Calculated properties

a Si dangling bond (backed by three N) with added CH3 near the interface of Si3N4 on the polar faces of GaN, 1.0 Å into the amorphous Si3N4 from interface 2, the N face, (000-1), of GaN against Si3N4; r²SCAN (remark: one site in one model; the site was built around H, so may be tight; a lower structure may be missing; not checked against measurements); passivation reaction energy (negative if exothermic) exchanging atoms with graphite and H2 molecules (Fermi level at mid-gap of GaN) -0.28 eV; passivation energy ΔE_pass with CH₄ as precursor and 1/2 H₂ as by-product (negative = exothermic), E_F at midgap of GaN 0.96 eV